DFT results

Formula & Space group & Case & Functional & Remark & Calculated band gap [eV] \\
\hline
CaMn2Bi2 & P-3m1 & - & WC & not the ground state & 0.00 \\
CaAuSb & P63mc & +1.6% biaxial strain in the (10-10) plane & HSE06 & - & 0.00 \\
ordered ScTe0.5S0.5 & R-3m & using the Y2TeS cell parameters & HSE06 & - & 0.00 \\
Mo2NbSnS8 & Amm2 & -0.8% uniaxial strain parallel to [001] & r²SCAN+D3(BJ) & - & 0.00 \\